{"compound": "AlSeH", "space_group": "P1", "method": "r2SCAN+D3(BJ)", "volume [Å³/atom]": 21.4}
{"compound": "monoclinic ordered CdS0.75Te0.25", "space_group": "Cm, no. 8", "system": "-1.5% strain along the [100] axis, no transverse cell relaxation", "method": "GGA-PBEsol", "calculated smallest direct gap [eV]": 0.409}